Simulation summary

Within Stillinger-Weber (force field), CdZn4S2Te3 (R3m, #160) (+1.6% (10-10) biaxial strain) (remark: without LO-TO splitting) is found to have a highest phonon wavenumber at q = 0 (without LO–TO splitting) of 409 cm⁻¹.

Within PBEsol, PdPt2Bi2 (R-3m, #166) (+2% (0001) biaxial strain, out-of-plane dimension fixed) is found to have a frequency of the lowest Γ-point optical mode (negative values denote imaginary frequencies) of 70.99 cm⁻¹.

Within PBEsol, Ga2BP3 (I-4m2) is found to have a formation energy from the elements of -0.23 eV atom⁻¹.

Within vdW-DF2, indium mononitride (F-43m, #216) (+1.6% (001) biaxial strain) is found to have an elastic strain energy of 3.047 meV atom⁻¹ and an average in-plane stress (σ_xx + σ_yy)/2 (tensile > 0) of 1.845 GPa.

Within LDA, Ge5S2Se2Te (R3m, #160) is found to have a formation energy from the elements of -0.22 eV atom⁻¹.

SrCaAuSb (F-43m) was studied in PET-OMAD-S (machine-learned potential), where its B_0 equals 45 GPa.

Within PBEsol, Sr4Mg2SbAs3 (Cm, #8) (remark: doubtful) is found to have an average high-frequency dielectric constant of 9.284 and a directionally averaged long-wavelength refractive index of 3.047.

Within PBEsol, CdMnP (P4/nmm, #129) is found to have a single-crystal elastic constant C13 of 78.92 GPa, a single-crystal elastic constant C33 of 219.4 GPa, a single-crystal elastic constant C44 of 49.91 GPa, a maximum spin magnetic moment on a single atom of 0.428 Bohr magnetons, a VRH Poisson's ratio of 0.304 and a longitudinal sound velocity v_l (polycrystalline) of 5.278 km/s.